Computed values

With DFT (PBEsol), we obtain for Mg3ZnO4(100) surface in P4/nmm (7.5 Å thin film) a surface energy per unit area of 2.14 J m-2. Calculations on a neutral Ni vacancy (next to 3 Au, 3 Bi, 2 In and 6 Ni) in Ni3AuInBi in P3m1 (36-atom cell) with r²SCAN+rVV10 yield a N(E) within ~0.4 eV of EF of 0.537 states/eV per atom. Calculations on Ir replacing Fe (next to 8 Fe) in triiron aluminide in Fm-3m (1/24 substitution) with DFT (PBEsol) yield a ΔE_sub of 0.28 eV. Calculations on Si replacing N in Ga4NAs3 in Pm (1/4 substitution) with r²SCAN+rVV10 yield a calculated gap between the highest occupied and lowest unoccupied levels of 0.000 eV. Calculations on SrLaO4(010) surface in Cm (8.1 Å thin film) with HSE06 hybrid DFT (remark: doubtful) yield a calculated direct band gap of 0.249 eV. Calculations on Pt4Au(101) surface in I4/m (10.0 Å thin film) with rev-vdW-DF2 yield a workfunction of 5.49 eV. Calculations on Cd replacing Ga (site 7 of 7) in Ga7P2As3Sb2 in P1 (1/14 substitution) with DFT-LDA yield a calculated gap between the highest occupied and lowest unoccupied levels of 0.000 eV. With r²SCAN+rVV10, we obtain for a neutral Sr vacancy defect (4-fold site) in Sr6ZnBi2 in P31m (27-atom simulation cell) (remark: doubtful: the average over energy may be far from the value at the Fermi level itself, and can even change the other way) a N(E) within ~0.4 eV of EF of 0.401 states/eV per atom. With r²SCAN+rVV10, we obtain for Cs2SrMnBr6(10-10) surface in P-3m1 (20.0 Å thin film) an electron affinity of 2.34 eV. Calculations on Ti replacing vanadium (site 2 of 3) in Ba5V5O14 in P-3m1 (1/5 substitution) with AM05 yield a N(E) within ~0.4 eV of EF of 0.376 states/eV per atom, a spin polarisation near the Fermi level of 42.24 %, a M_tot per cell of 4.023 μB and a maximum site-projected spin moment of 1.468 μB. Calculations on a neutral Ba vacancy defect in BaScAsO5 in C2/c (32-atom simulation cell) with r2SCAN meta-GGA yield a M_tot per cell of 2 μB and a maximum site-projected spin moment of 0.732 μB. With HSE06 hybrid DFT, we obtain for Cd replacing Al (next to 2 Al, 3 Mg and 6 Zr) in MgZrAl in P-62m (1/9 substitution) a N(E) within ~0.4 eV of EF of 0.441 states/eV per atom. Calculations on a sheet of AuInTe2 in Pccm (4 layers) with HSE06+D3 yield an ionisation energy of 5.84 eV. Calculations on Cl replacing F (3-fold site) in β-Na2ThF6 (1/18 substitution) with DFT (PBEsol) yield a ΔE_sub of 2.27 eV. Calculations on Bi replacing Hf in Ca2HfO4 in Pbam (1/4 substitution) with DFT (PBEsol) yield a ΔE_sub of 7.80 eV. Calculations on CuPd5Au6In4 in Fmmm with r2SCAN meta-GGA yield a mean atomic volume of 17.0 Å3/atom. Calculations on MoW2O8 in Amm2 with DFT (PBEsol) yield a N(E) within ~0.4 eV of EF of 0.303 states/eV per atom. With HISS, we obtain for Zn substituting for Pt in SrPtGa3 in I4mm (1 in 5) a N(E) within ~0.4 eV of EF of 0.331 states/eV per atom. With HSE06 hybrid DFT, we obtain for a neutral Y antisite on the Ca site in Ca2YAu3 in Cmmm (24-atom simulation cell) a N(E) within ~0.4 eV of EF of 0.506 states/eV per atom. With HSE06 hybrid DFT, we obtain for CoPd2Al3(110) surface in P4/mmm (6.2 Å thin film) (remark: doubtful) a workfunction of 4.85 eV. With HSE06 hybrid DFT, we obtain for a neutral Pt vacancy (next to 6 Al and 3 Hf) in HfPtAl in P31m (27-atom cell, from the pure elements) (remark: doubtful: it includes the strain energy of another functional's geometry) a defect formation enthalpy ΔHf of 4.04 eV. Calculations on As substituting for S (site 6 of 8) in CdZn7S8 in Pm (1 in 16) with r2SCAN meta-GGA yield a cell parameter a of 6.634 Å, a unit-cell edge length b of 3.856 Å, a lattice parameter c of 12.77 Å, an average distance from the dopant site to its 4 nearest neighbors of 2.434 Å and a relative change in mean atomic volume of 0.718 %. Calculations on Ru4Rh5(110) surface in I4/mmm (11.3 Å thin film) with HSE06 hybrid DFT yield a calculated band gap of 0.00 eV. Calculations on Hf2TiS5Se in Cm with rVV10 yield an orientationally averaged effective hole mass (harmonic average) of 0.633 mₑ.